G0W0@ωB97X-D3(BJ)//ωB97X-D3(BJ) predicts that gaseous Ge(O)Me (name: methyloxogermanium) (remark: not checked against measurements) has an ionization energy of occupied level 1, counted from the highest, degenerate levels grouped of 9.1 eV, an ionization energy of occupied level 2, counted from the highest, degenerate levels grouped of 10.3 eV, an ionization energy of occupied level 3, counted from the highest, degenerate levels grouped of 10.7 eV, an ionization energy of occupied level 4, counted from the highest, degenerate levels grouped of 11.1 eV, an ionization energy of occupied level 5, counted from the highest, degenerate levels grouped of 11.4 eV and an ionization energy of occupied level 6, counted from the highest, degenerate levels grouped of 12.4 eV. PBEsol gives Ga diffusion along the Cu(111)/β-Si<sub>3</sub>N<sub>4</sub>(0001) coincidence interface (coincidence-site match of 9:1 surface cells, θ = 0°, Si<sub>3</sub>N<sub>4</sub> strain -0.3%, -0.3%) (remark: the same calculation in r2SCAN missed its lab check; an idealized interface) a segregation energy relative to the most stable site in bulk Cu (negative = favourable) of -0.17 eV. HISS gives a Si dangling bond (backed by three Si) near the interface of HfO2 on Si(001) (0.7 Å into the Si from interface 2, the lower (001) face of Si against HfO2, total charge 0, reaction: Si• + H2S → Si-SH + H) (remark: one path at one site in one model; the released atom ends up bonded, not free; the reactants have a lower arrangement; not checked against measurements) a ΔE = E<sub>final</sub> − E<sub>initial</sub> of -0.67 eV. G0W0@ωB97X-D3(BJ)//ωB97X-D3(BJ) predicts that gaseous BMe2(OH) (name: hydroxydimethylborane) (remark: not checked against measurements) has an ionization energy of occupied level 9, counted from the highest, degenerate levels grouped of 22.3 eV, an ionization energy of occupied level 10, counted from the highest, degenerate levels grouped of 23.1 eV and an ionization energy of occupied level 11, counted from the highest, degenerate levels grouped of 32.0 eV. harmonic transition-state theory on r2SCAN+rVV10//rev-vdW-DF2 predicts that the reaction RuO(chd)* → Ru(chd)* + O* on Ru(0001) (chd: 1,3-cyclohexadiene) (remark: the same calculation in rev-vdW-DF2 missed its lab check on barriers; an adsorbate's ring lies on the surface, and has nearly left its metal; the barrier may be far too high, as the path may not begin at the reactant's lowest pose) has a log10 k<sub>f</sub>(200 °C) in s⁻¹ of 6.9, a log10 k<sub>f</sub>(300 °C) in s⁻¹ of 8.1 and a log10 k<sub>f</sub>(400 °C) in s⁻¹ of 8.9. r2SCAN with half a core hole predicts that an O atom (neighbours Ga at 1.83 Å (which has 4 O), Ga at 1.86 Å (4 O), In at 2.17 Å (5 O); 2.64 Å from the defect) at an O vacancy (charge 0; the missing O was bonded to 2 In and 2 Ga; nearest metals Ga at 1.5 Å, In at 1.8 Å, In at 2.2 Å, Ga at 2.5 Å and Ga at 3.7 Å) in amorphous oxide of In and Ga in the atomic ratio 1:2 (remark: such values missed their lab check; a learned potential made the glass) has an O K-edge XANES onset shift (same atom, with defect minus without) of -0.36 eV and an O K-edge XAS centroid shift vs. the same atom in the defect-free structure of -0.29 eV. rev-vdW-DF2 gives an ordered monolayer of the amine C10H6F17N (R-NH2 → RNH2*, R = 1H,1H,2H,2H-perfluorodecyl) on clean Ta(110) (areal density 2.61 nm⁻², 1-molecule supercell) (remark: not checked against measurements) an energy of reaction per attached molecule starting from the unfunctionalised substrate and the gas (negative if downhill) of -1.77 eV, a SAM formation energy per area vs the unfunctionalized surface and gas-phase precursor (favorable when negative) of -4.6 eV/nm² and a surface work function prior to functionalisation of 5.06 eV. PBEsol gives a free-standing 0.2 nm thick (111) film of Ni (space group Fm-3m) (1 atomic layer, 300 K, current along [1-21]) (remark: not checked against measurements) a conductance per unit width in the ballistic limit of 7.11 G₀/nm, a ballistic conductance per unit cross-sectional area of 2.76 ×10¹⁵ S/m², a ballistic conductance per unit area relative to bulk of 1.45, a conductivity ratio σ/σ<sub>bulk</sub> assuming equal, constant relaxation times of 2.02 and a G↑/(G↑ + G↓) in the ballistic limit (↑ = majority spin) of 22 %.